DFT results

At the rev-vdW-DF2 level, CN_ads on ruthenium (0001) shows a shortest bond from adsorbate C to surface Ru of 1.97 Å, a shortest bond from adsorbate N to surface Ru of 2.30 Å and a C-N bond length within the adsorbate of 1.24 Å.